{"compound": "Sc2HfRh9", "space_group": "P4/mmm", "method": "r2SCAN", "field gradient Vzz (Sc) [×10²¹ V/m²]": 0.08, "field gradient's asymmetry (Sc)": 0.00, "quadrupole coupling size (Sc) [MHz]": 0.436, "highest NQR line (Sc) [MHz]": 0.093, "field gradient Vzz (Hf) [×10²¹ V/m²]": -0.67, "field gradient's asymmetry (Hf)": 0.00}
{"compound": "C₁₀H₁₀CaO₈S₂", "space_group": "No. 2", "method": "r2SCAN+rVV10", "field gradient Vzz (Ca) [×10²¹ V/m²]": -1.63, "field gradient's asymmetry (Ca)": 0.88, "quadrupole coupling size (Ca) [MHz]": 1.60, "highest NQR line (Ca) [MHz]": 0.315}
{"compound": "NbNi₂B₄", "space_group": "No. 71", "method": "r2SCAN", "field gradient Vzz (Nb) [×10²¹ V/m²]": -4.86, "field gradient's asymmetry (Nb)": 0.30, "quadrupole coupling size (Nb) [MHz]": 37.6, "highest NQR line (Nb) [MHz]": 6.22, "field gradient Vzz (Ni) [×10²¹ V/m²]": -3.43, "field gradient's asymmetry (Ni)": 0.84}
{"compound": "LuInBr₆", "space_group": "No. 5", "method": "r2SCAN+rVV10", "field gradient Vzz (Lu) [×10²¹ V/m²]": 1.32, "field gradient's asymmetry (Lu)": 0.30, "quadrupole coupling size (Lu) [MHz]": 112, "highest NQR line (Lu) [MHz]": 23.7, "field gradient Vzz (In) [×10²¹ V/m²]": -0.44, "field gradient's asymmetry (In)": 0.31}
{"compound": "WMo₄Si₃", "space_group": "No. 140", "method": "r2SCAN", "field gradient Vzz (W) [×10²¹ V/m²]": -6.22, "field gradient's asymmetry (W)": 0.00, "field gradient Vzz (Mo) [×10²¹ V/m²]": 5.62, "field gradient's asymmetry (Mo)": 0.58, "quadrupole coupling size (Mo) [MHz]": 2.99, "highest NQR line (Mo) [MHz]": 0.848}
{"compound": "Mg₂Rh₅B₄", "space_group": "No. 69", "method": "r2SCAN", "field gradient Vzz (Mg) [×10²¹ V/m²]": -0.76, "field gradient's asymmetry (Mg)": 0.34, "quadrupole coupling size (Mg) [MHz]": 3.64, "highest NQR line (Mg) [MHz]": 1.07, "field gradient Vzz (B) [×10²¹ V/m²]": 1.00, "field gradient's asymmetry (B)": 0.83}
{"compound": "La₂Ni₃RuSi₄", "space_group": "No. 115", "method": "r2SCAN", "field gradient Vzz (La) [×10²¹ V/m²]": 2.15, "field gradient's asymmetry (La)": 0.91, "quadrupole coupling size (La) [MHz]": 10.7, "highest NQR line (La) [MHz]": 2.09, "field gradient Vzz (Ru) [×10²¹ V/m²]": -0.77, "field gradient's asymmetry (Ru)": 0.00}
{"compound": "BaNiSbH₂", "space_group": "No. 194", "method": "r2SCAN", "field gradient Vzz (Ba) [×10²¹ V/m²]": 0.77, "field gradient's asymmetry (Ba)": 0.00, "quadrupole coupling size (Ba) [MHz]": 4.38, "highest NQR line (Ba) [MHz]": 2.19, "field gradient Vzz (Ni) [×10²¹ V/m²]": 0.23, "field gradient's asymmetry (Ni)": 0.00}
{"compound": "Zr₂CrNi₉", "space_group": "No. 123", "method": "r2SCAN", "field gradient Vzz (Zr) [×10²¹ V/m²]": -0.01, "field gradient Vzz (Cr) [×10²¹ V/m²]": -0.09, "field gradient's asymmetry (Cr)": 0.00, "quadrupole coupling size (Cr) [MHz]": 0.333, "highest NQR line (Cr) [MHz]": 0.167}
{"compound": "SrAg₂Sn₂", "space_group": "No. 12", "method": "r2SCAN", "field gradient Vzz (Sr) [×10²¹ V/m²]": 1.28, "field gradient's asymmetry (Sr)": 0.09, "quadrupole coupling size (Sr) [MHz]": 9.45, "highest NQR line (Sr) [MHz]": 1.57, "field gradient Vzz (Ag) [×10²¹ V/m²]": -0.95, "field gradient's asymmetry (Ag)": 0.98}
{"compound": "Sr₂CaCu₆(BO₃)₆", "space_group": "No. 5", "method": "r2SCAN+U", "field gradient Vzz (Ca) [×10²¹ V/m²]": 0.69, "field gradient's asymmetry (Ca)": 0.36, "quadrupole coupling size (Ca) [MHz]": 0.679, "highest NQR line (Ca) [MHz]": 0.144}
{"compound": "MgZnGe", "space_group": "No. 62", "method": "r2SCAN", "field gradient Vzz (Mg) [×10²¹ V/m²]": -0.41, "field gradient's asymmetry (Mg)": 0.41, "quadrupole coupling size (Mg) [MHz]": 1.96, "highest NQR line (Mg) [MHz]": 0.572, "field gradient Vzz (Zn) [×10²¹ V/m²]": -1.33, "field gradient's asymmetry (Zn)": 0.37}
{"compound": "Rb₂Pt₃ZrS₆", "space_group": "No. 69", "method": "r2SCAN", "field gradient Vzz (Zr) [×10²¹ V/m²]": -5.21, "field gradient's asymmetry (Zr)": 0.04, "quadrupole coupling size (Zr) [MHz]": 22.2, "highest NQR line (Zr) [MHz]": 6.65}
{"compound": "TlCrS2", "space_group": "R3m", "method": "r2SCAN", "field gradient Vzz (Tl) [×10²¹ V/m²]": -11.5, "field gradient's asymmetry (Tl)": 0.00, "field gradient Vzz (Cr) [×10²¹ V/m²]": 1.16, "field gradient's asymmetry (Cr)": 0.00, "quadrupole coupling size (Cr) [MHz]": 4.21, "highest NQR line (Cr) [MHz]": 2.11}
{"compound": "YCu₈Ag₃", "space_group": "No. 160", "method": "r2SCAN", "field gradient Vzz (Y) [×10²¹ V/m²]": -0.93, "field gradient's asymmetry (Y)": 0.00}
{"compound": "Ba₂ZnCoO₂Te₂", "space_group": "No. 156", "method": "r2SCAN+rVV10", "field gradient Vzz (Zn) [×10²¹ V/m²]": -7.57, "field gradient's asymmetry (Zn)": 0.00, "quadrupole coupling size (Zn) [MHz]": 22.3, "highest NQR line (Zn) [MHz]": 6.70, "field gradient Vzz (Co) [×10²¹ V/m²]": 3.75, "field gradient's asymmetry (Co)": 0.23}